The (001) surface of TiTa [P4/nmm] (6.4 Å film) was studied in vdW-DF3-opt1, where its density of electronic states g(E) within roughly 0.2 eV on either side of the Fermi level equals 1.167 states/eV per atom.

Within DFT (PBEsol), the Ca2Cu2Ga (100) surface [No. 71] (6.3-Å-thick slab) (remark: doubtful) is found to have a density of electronic states g(E) within roughly 0.2 eV on either side of the Fermi level of 0.610 states/eV per atom.

Within r²SCAN+D3(BJ), an isolated sheet of ScHfTe4 [No. 10] (3-layer-thick film) is found to have a density of electronic states g(E) within roughly 0.2 eV on either side of the Fermi level of 0.346 states/eV per atom.

The (0001) surface of NiSnSb [R-3m] (14.1 Å film) was studied in rMS-RPBEl, where its density of electronic states g(E) within roughly 0.2 eV on either side of the Fermi level equals 0.573 states/eV per atom.

Within r2SCAN meta-GGA, the RhCo2Pt (100) surface [No. 119] (5.5-Å-thick slab) is found to have a density of electronic states g(E) within roughly 0.2 eV on either side of the Fermi level of 0.947 states/eV per atom and a maximum atom-resolved spin moment of 2.223 μB.

the NiCuAl2 (110) surface [No. 225] (4.1-Å-thick slab) was studied in DFT-LDA (remark: doubtful), where its density of electronic states g(E) within roughly 0.2 eV on either side of the Fermi level equals 0.323 states/eV per atom.

Within TM, the L21 HfNi2Al (110) surface (4.3-Å-thick slab) is found to have a density of electronic states g(E) within roughly 0.2 eV on either side of the Fermi level of 0.952 states/eV per atom.

The (100) surface of NbZnGa [P4/nmm] (9.2 Å film) was studied in optB86b-vdW, where its density of electronic states g(E) within roughly 0.2 eV on either side of the Fermi level equals 0.597 states/eV per atom.